First-principles data

* undercoordinated C atom with three Si neighbours near the interface of 4H-SiC/SiO2 on the polar faces of the 4H-SiC, 0.8 Å into the 4H-SiC from interface 2, the C face, (000-1), of 4H-SiC against SiO2, total charge 0, reaction: C-H + H2O → C-OH + H2: HSE06 hybrid DFT (remark: one path at one site in one model; not checked against measurements) reaction energy 2.41 eV